First-principles data

compound & symmetry & system & theory & remark & result \\
\hline
surface reaction CH2CHC(a) → CHCHC(a) + H(a) on the N termination of ε-TaN(10-11) & - & - & r²SCAN+rVV10//rev-vdW-DF2 & the same calculation in rev-vdW-DF2 missed its lab check & forward activation barrier from the adsorbed reactant 1.32 eV \\
amorphous SiO2 with 4.1 Si-CH3 groups/nm² & - & C atom (in a molecule with no bond to the surface; bonded to 2 O and C) of intact adsorbed CF3COOH, adsorbed at an areal density of 0.69/nm² & PBEsol ΔSCF on r²SCAN+rVV10 geometries & its lab check passed, but had no case like this; one small patch, and a learned potential made the glass; less sure, as electrons probably drifted into a level that the hole pulls down & C 1s XPS binding energy referred to the vacuum level of the surface before adsorption and calibrated to a single measured peak 294.54 eV \\
dissociation of adsorbed SiHF into SiF* and H* on Si-terminated TaSi2(10-12) & - & - & rev-vdW-DF2 & - & transition-state Si–H bond length for the bond being broken 2.00 Å; magnitude of the TS imaginary frequency with the slab atoms held fixed 326 cm⁻¹; q_Bader(ads) at the TS -0.50 e; ZPE correction to the forward barrier -0.06 eV \\
the aqueous cleavage of the Si-Ge bond of SiH(GeH3)2-GeH3 (a cluster model of SiGe) by F⁻ & - & 3 further explicit waters, etchant at 1 mol/L, associative path & ωB97M-V/SMD//B3LYP-D4 & this method missed its lab check; ωB97M-V's barriers for Ge and SiGe are far above those from measured etch rates & electronic part (gas phase) of the Gibbs activation barrier at 25 °C -30.2 kJ/mol; implicit-solvent correction to the activation free energy at 25 °C 73.6 kJ/mol; zero-point component ΔE_ZPE of the Gibbs activation energy at 25 °C -6.7 kJ/mol; thermal enthalpy correction to ΔG‡ (excluding ZPE) at 25 °C -0.2 kJ/mol; ΔG‡ − ΔH‡ at 25 °C (entropic term, −TΔS‡) 56.6 kJ/mol \\
H/Si(001)-(2×1) & - & band of the Ge-H stretch of GeH bonded to Ge and two Si (2 modes per cell) at the reacting site before the step BH3(g) + H* → BH2* + H2(g) (at a surface Ge atom next to Ge), cell area 2.4 nm² & r²SCAN+rVV10 & not checked against measurements; this method's intensities are noisy on Si and Ge, and weak ones by twofold or more & IR intensity per cell with the field normal to the surface 52 km/mol \\
hydrogenated amorphous silicon carbonitride (SiCN:H) with 39% H (modelled as Si36N22C28H54) & - & reaction Si-N + H2S → Si-SH + H-N of one molecule with one Si-N bond, lowest found in a search over such bonds & r²SCAN+rVV10 & this method missed its lab check on reaction energies; the glass is a bond-switching model & E(product) − E(empty glass) − E(free molecule) -1.25 eV \\
polar orthorhombic (Pca2_1) HfO2, Gd on 6.25% of cation sites, Sc on 6.25% of cation sites, compensating O vacancies on 3.12% of O sites & - & no applied stress, one SQS realization with cell contents Hf28Gd2Sc2O62 & r²SCAN & not checked against measurements; 4f levels left out & calculated E_gap (counting any defect levels) 4.08 eV \\
process e⁻ + CF3COOH → CF3 + HOCO⁻ (dissociative attachment, gas phase) & - & parent molecule: trifluoroacetic acid & ωB97M-V//ωB97X-D3(BJ) & not checked against measurements & E_th (thermochemical, 0 K) 2.41 eV \\
the reaction AlBrI2* → AlBrI* + I* on Al-terminated γ-TiAl(110) & - & - & optB88-vdW//rev-vdW-DF2 & the same calculation in rev-vdW-DF2 missed its lab check; the saddle is mainly another motion than the bond's breaking & forward activation barrier from the adsorbed reactant 0.03 eV; transition-state energy relative to the gas-phase reactant -2.20 eV \\
monoclinic β-Ga2O3 (C2/m) with 4.17% of the Ga atoms replaced by Nb (1.6×10²¹ cm⁻³) & - & neutral impurity under periodic boundary conditions, site surrounded by 6 O, site-symmetry group m (C_s), cell held at the undoped r2SCAN lattice, without spin-orbit coupling & LAK on r²SCAN geometries & the same calculation in HSE06 missed its lab check; dopant states pin the Fermi level, so the carrier count is an estimate & Moss–Burstein shift from rigid-band filling of the pure host to the same electron concentration 0.633 eV; optical effective mass m*_opt from rigidly filling the undoped host's conduction band with as many electrons 0.362 m_e; unscreened intraband plasma energy ħω_p of the dopant-free host with the Fermi level rigidly shifted to the same electron density 1.23 eV \\
reaction CH2CN* → CH2* + CN* on Si-terminated IrSi(011) (axes b < a < c) & - & - & RPBE//rev-vdW-DF2 & not checked against measurements & reaction energy for separately adsorbed reactants and products 0.71 eV \\
substitutional P at the Si site 1.9 Å below the Co/Si-terminated CoSi2(110) surface & - & - & RPBE on rescaled rev-vdW-DF2 geometries & the same calculation in rev-vdW-DF2 missed its lab check on pure metals & substitution energy of P for Si (P referenced to gas-phase PH3 minus 3/2 H2, Si to solid Si) 0.34 eV; segregation energy E_seg with respect to the same type of site at a depth of 3.8 Å (negative if this site is favoured) 0.07 eV \\
hexagonal carborundum & #186 & recoiling Si atom, 4H polytype, PKA on one of the inequivalent sites with 4 C nearest neighbors, 192-atom supercell at 0 K, recoil toward a bonded neighbor about 3° off that bond axis, 3° from the closest bond direction, 109° from the c axis, impact parameter 0.1 Å with the C atom 1.9 Å ahead, single trajectory at a PKA energy of 22.6 eV & r²SCAN molecular dynamics & - & kinetic energy of the primary knock-on atom at 413.35 fs 0.03 eV \\
Zn→Al substitution (Zn in place of Al) at the Σ3 (112)[1-10] symmetric tilt GB in CsCl-structure NiAl & - & 1 solute atom per 0.80 nm² & RPBE & not checked against measurements & solute segregation energy to the energetically preferred site from a substitutional site in bulk NiAl (negative if bound) -0.17 eV \\
HBr-mediated Ga–As bond scission in the GaAs model cluster GaCl2(H2O)-AsH2 in water & - & reactants plus 3 explicit H2O, preformed etchant complex conc. 1 M, incoming group attaches to the metal first & r²SCAN-D4/SMD//B3LYP-D4 & this method missed its lab check; in ωB97M-V/SMD it lies below a neighboring minimum, so is no barrier from that side; includes the metal's uptake of water; the metal may hold too few waters & ΔG‡ for Ga-As bond cleavage via TS3 measured from the separated reactants at 25 °C 10.1 kJ/mol \\
gaseous NiF & - & name: nickel monofluoride & CCSD(T)//ωB97X-D3(BJ) & not checked against measurements & IE_v 9.40 eV; adiabatic ionization energy 9.23 eV \\
gas-phase dissociative electron attachment e⁻ + Hnacnac → CH3NHC(CH2)CHC(CH3)NCH3⁻ + H & - & parent molecule: N,N'-dimethyl-2,4-pentanediimine (enamine) & ωB97M-V//ωB97X-D3(BJ) & not checked against measurements & E_th (thermochemical, 0 K) 2.45 eV \\
the gas-phase silylation WOF4 + SiH4 → WO(SiH3)F3 + HF & - & - & ωB97X-D3(BJ) (ωB97X-V for some structures) & - & entropy change from separated reactants to the transition state on the singlet potential energy surface at 298 K and 1 bar -129.3 J/(mol K); zero-point energy correction to the activation enthalpy from separated reactants (singlet pathway) -2.0 kJ/mol \\
BN(C(CH3)(NCH3))(CH3)* + H* formation from BHN(C(CH3)(NCH3))(CH3)* on a (0001)-oriented Ru surface & - & - & RPBE//rev-vdW-DF2 & - & forward activation barrier from the adsorbed reactant 0.23 eV \\
hexagonal cobalt metal & #194 & cleavage through a sheet of Sc on Co sites in the (0001) plane, 4.78 Sc atoms/nm² (1 per 4 primitive surface cells), charge-neutral supercell, cleaved between atomic layers 1.98 Å apart & GGA-PBEsol & - & maximum local magnetic moment at a rigid opening of 2.2 Å 1.81 μB; maximum local magnetic moment at large rigid separation 1.80 μB \\
gas-phase reaction Si(CH3)3(N(CH3)2) + Si(OOH)(OSiH3)3 → Si(CH3)3(OOSi(OSiH3)3) + HN(CH3)2 & - & second reactant: a molecular model of a hydroperoxide; surface modeled: silica & ωB97X-D3(BJ) & - & entropy change from separated reactants to the transition state on the singlet potential energy surface at 298 K and 1 bar -242.9 J/(mol K); zero-point energy correction to the activation enthalpy from separated reactants (singlet pathway) 14.1 kJ/mol \\
hexagonal carbon & #194 & graphite-like structure, under pure shear stress on (0001) along [1-100] & r²SCAN+rVV10 & not checked against measurements; so low a stress is rough, and there may be a later peak; the crystal gives way abruptly & engineering shear strain at peak shear stress 6.6 % \\
atomic Si adsorbed on Si-terminated Mo3Si(110) & - & - & r²SCAN+rVV10//rev-vdW-DF2 & the same calculation in rev-vdW-DF2 missed its lab check & E_form using SiH4 gas and H2 gas as references -0.52 eV \\
ferroelectric orthorhombic hafnium(IV) oxide & - & point defect Cr_i, in the most stable geometry along its diffusion pathway & HSE & the supercell may bias an open shell's anisotropy; not checked against measurements & min eig(P_ij), elastic dipole tensor, q = +3, E_F − E_VBM = 0 (positive for expansion) 15.6 eV; intermediate principal component of the defect elastic dipole in charge state +3, Fermi energy at the valence-band maximum, positive for a defect that expands the host 21.9 eV; highest principal component of the elastic dipole tensor, P_max (charge state +3, Fermi level at the valence band maximum, positive for expansion of the host) 44.2 eV \\